{"compound": "AsB₅N₃P", "space_group": "Imm2", "system": "+2.25% [001]/[100] shear strain", "method": "GFN1-xTB (tight binding)", "strain energy Es [meV/atom]": 3.059, "shear stress component [GPa]": 5.189}
{"compound": "GePbS₆Se₂Zr₂", "space_group": "Cm", "system": "+1% biaxial strain in (100), no Poisson relaxation", "method": "PET-MAD-S 1.6+D3(BJ) (machine-learned potential)", "strain energy Es [meV/atom]": 1.310, "average of the two in-plane principal stresses (tension taken as positive) [GPa]": 0.856}
{"compound": "B-O₅Ta₂", "space_group": "C2/c", "system": "-1.5% biaxial strain in (001), no Poisson relaxation", "method": "r²SCAN+SOC", "strain energy Es [meV/atom]": 6.470, "average of the two in-plane principal stresses (tension taken as positive) [GPa]": -5.940}
{"compound": "O₄TeZn", "space_group": "P2/c", "system": "+3.6% biaxial strain in (010), no Poisson relaxation", "method": "MACE-MPA-0 (machine-learned potential)", "strain energy Es [meV/atom]": 26.48, "average of the two in-plane principal stresses (tension taken as positive) [GPa]": 9.123}
{"compound": "gray tin (Sn)", "system": "+4.5% biaxial strain in (001), no Poisson relaxation", "method": "GFN1-xTB (tight binding)", "strain energy Es [meV/atom]": 50.53, "average of the two in-plane principal stresses (tension taken as positive) [GPa]": 4.758}
{"compound": "SiSn", "space_group": "P6̄m2", "system": "(0001)-plane biaxial strain: -2%", "method": "TM", "strain energy Es [meV/atom]": 11.77, "average of the two in-plane principal stresses (tension taken as positive) [GPa]": -3.318}
{"compound": "1:2 ordered perovskite Ba₃CaO₉Ta₂", "system": "+4.5% [11̄00]/[112̄0] shear strain", "method": "r²SCAN+SOC", "strain energy Es [meV/atom]": 7.757, "shear stress component [GPa]": 3.754}
{"compound": "BrCl₃Sb₄Se₄", "space_group": "P3m1", "system": "-1.2% uniaxial deformation along [11̄00]", "method": "r²SCAN+D3(BJ)", "strain energy Es [meV/atom]": 0.597, "uniaxial stress σ (positive in tension) [GPa]": -0.565}
{"compound": "AsGaIn₂Sb₂", "space_group": "P3m1", "system": "+1.5% biaxial strain in (0001), no Poisson relaxation", "method": "DFT-r2SCAN", "strain energy Es [meV/atom]": 5.110, "average of the two in-plane principal stresses (tension taken as positive) [GPa]": 1.707}
{"compound": "Al₄As₂PSb", "space_group": "I4̄2m", "system": "+1% uniaxial deformation along [100]", "method": "DFT-r2SCAN", "strain energy Es [meV/atom]": 0.585, "uniaxial stress σ (positive in tension) [GPa]": 0.801}
{"compound": "rock-salt SrO", "space_group": "Fm-3m", "system": "+1% uniaxial strain along [110]", "method": "DFT-PBEsol", "strain energy Es [meV/atom]": 0.714, "uniaxial stress σ (positive in tension) [GPa]": 1.411}
{"compound": "cubic GaSb", "system": "+1.2% [001]/[110] shear strain", "method": "rev-vdW-DF2", "strain energy Es [meV/atom]": 0.417, "shear stress component [GPa]": 0.404}
{"compound": "ZnTe", "space_group": "F-43m", "system": "+1.5% shear strain between [110] and [001]", "method": "bond-order (force field)", "strain energy Es [meV/atom]": 0.508, "shear stress component [GPa]": 0.396}
{"compound": "Mg2GeO4", "space_group": "Fd-3m", "system": "+2% biaxial strain in the (001) plane, other dimensions held", "method": "DFT (LDA)", "strain energy Es [meV/atom]": 9.586, "average of the two in-plane principal stresses (tension taken as positive) [GPa]": 7.634}
{"compound": "AlGa₃PSb₃", "space_group": "Cm", "system": "(010)-plane biaxial strain: -2%", "method": "DFT-PBEsol", "strain energy Es [meV/atom]": 8.130, "average of the two in-plane principal stresses (tension taken as positive) [GPa]": -2.468}
{"compound": "HfO₃Sr", "space_group": "Cmcm", "system": "(001)-plane biaxial strain: +2%", "method": "PET-MAD-S 1.6+D3(BJ) (machine-learned potential)", "strain energy Es [meV/atom]": 10.56, "average of the two in-plane principal stresses (tension taken as positive) [GPa]": 6.254}
{"compound": "CuAgB2S2Se2", "space_group": "C2", "system": "-1.6% biaxial strain in the (010) plane", "method": "PET-OMat-S (machine-learned potential)", "strain energy Es [meV/atom]": 2.995, "average of the two in-plane principal stresses (tension taken as positive) [GPa]": -1.804}
{"compound": "cubic antiperovskite Ca₃OSn", "system": "(111)-plane biaxial strain: -0.75%", "method": "DFT-PBEsol", "strain energy Es [meV/atom]": 1.146, "average of the two in-plane principal stresses (tension taken as positive) [GPa]": -1.142}
{"compound": "Al₂As₃In₂Sb", "space_group": "R3m", "system": "uniaxially strained by +3% along [11̄00], zero transverse strain", "method": "DFT-PBEsol", "strain energy Es [meV/atom]": 6.723, "uniaxial stress σ (positive in tension) [GPa]": 2.692}
{"compound": "Mg2Si", "space_group": "Fm-3m", "system": "+4.5% shear strain between [001] and [110]", "method": "DFT-PBEsol", "strain energy Es [meV/atom]": 6.013, "shear stress component [GPa]": 2.010}
{"compound": "Ge₄SSeTe₂", "space_group": "R3m", "system": "(0001)-plane biaxial strain: -0.5%", "method": "DFT-PBEsol", "strain energy Es [meV/atom]": 0.401, "average of the two in-plane principal stresses (tension taken as positive) [GPa]": -0.563}
{"compound": "AlGa₃P₂Sb₂", "space_group": "P3m1", "system": "+2% uniaxial deformation along [112̄0]", "method": "DFT-HSE06", "strain energy Es [meV/atom]": 3.034, "uniaxial stress σ (positive in tension) [GPa]": 1.980}
{"compound": "C₃Ge₂Si₅", "space_group": "I4̄m2", "system": "(001)-plane biaxial strain: +1.6%", "method": "DFT-PBEsol", "remark": "doubtful", "strain energy Es [meV/atom]": 3.964}
{"compound": "As₂GaIn", "space_group": "Cm", "system": "(001)-plane biaxial strain: +0.75%", "method": "DFT (LDA)", "strain energy Es [meV/atom]": 0.969, "average of the two in-plane principal stresses (tension taken as positive) [GPa]": 0.825}
{"compound": "CuOSc₂", "space_group": "R3m", "system": "(0001)-plane biaxial strain: +3%", "method": "SevenNet-0 (machine-learned potential)", "strain energy Es [meV/atom]": 9.927, "average of the two in-plane principal stresses (tension taken as positive) [GPa]": 3.836}
{"compound": "ScInS2", "space_group": "R-3m", "system": "-1.5% biaxial strain in the (0001) plane, other dimensions held", "method": "DFT-r2SCAN", "strain energy Es [meV/atom]": 4.475, "average of the two in-plane principal stresses (tension taken as positive) [GPa]": -2.018}
{"compound": "Mg₂S₃SeZn₂", "space_group": "P3m1", "system": "uniaxially strained by +2% along [112̄0], zero transverse strain", "method": "DFT (LDA)", "strain energy Es [meV/atom]": 2.534, "uniaxial stress σ (positive in tension) [GPa]": 1.977}
{"compound": "Ge₃PbSi₃Sn", "space_group": "Pm", "system": "(001)-plane biaxial strain: +1.6%", "method": "DFT (LDA)", "strain energy Es [meV/atom]": 5.834, "average of the two in-plane principal stresses (tension taken as positive) [GPa]": 2.383}
{"compound": "cotunnite HfO2", "space_group": "Pnma", "system": "+1.2% biaxial strain in the (001) plane", "method": "r²SCAN+SOC", "strain energy Es [meV/atom]": 3.856, "average of the two in-plane principal stresses (tension taken as positive) [GPa]": 5.080}
{"compound": "wurtzite AsIn", "space_group": "P6₃mc", "system": "+1% uniaxial deformation along [112̄0]", "method": "r²SCAN+D3(BJ)-ATM+SOC", "strain energy Es [meV/atom]": 0.679, "uniaxial stress σ (positive in tension) [GPa]": 0.767}
{"compound": "sinoite (N₂OSi₂)", "system": "+4.5% biaxial strain in (001), no Poisson relaxation", "method": "PET-OMAD-S (machine-learned potential)", "strain energy Es [meV/atom]": 56.42, "average of the two in-plane principal stresses (tension taken as positive) [GPa]": 16.31}
{"compound": "Ag₅Hf", "space_group": "P4/mmm", "system": "(001)-plane biaxial strain: +2%", "method": "mBEEF", "remark": "doubtful", "strain energy Es [meV/atom]": 3.667}